formula, symmetry, system, functional, theoretical band gap E_g [eV]
Ni2Pt2W, "C2/m, monoclinic", -, DFT-HSE06, 0.00
(110) Au2CuTa surface, "P4mm, tetragonal", 4.1 Å thick, MS-PBEl, 0.00